Calculated properties

We ran optB88-vdW on the (010) surface of Sn3Si6C (space group Imm2) (3.9 Å film) and found that its calculated E_g is 0.15 eV.

We ran HSE06 on MgLaZnIn2 (space group I-4m2) and found that its calculated E_g is 0.00 eV.